Calculated properties

compound  case  method  remark  zinc-67 isotropic hyperfine constant [MHz]  smallest-magnitude principal component of the zinc-67 hyperfine interaction [MHz]  zinc-67 principal hyperfine parameter A of intermediate magnitude [MHz]  ⁶⁷Zn hyperfine principal value (largest in magnitude) [MHz]
amorphous Ga-Zn oxide (Ga:Zn = 1:2)  Zn atom (neighbours O at 1.89, 1.91 and 1.92 Å; nearest metal Zn at 2.82 Å; 2.14 Å from the defect) at an O vacancy holding one H (charge 0; as H on metal; the missing O was bonded to 1 Ga and 3 Zn; nearest metals Zn at 1.7 Å, Zn at 2.0 Å, Zn at 2.1 Å, Ga at 2.2 Å and Zn at 3.3 Å)  HSE06 on r²SCAN geometries  not checked against measurements; a learned potential made the glass; the isotropic part lacks core polarization; this form is never the stable one in HSE06  69.9  60.8  65.5  83.5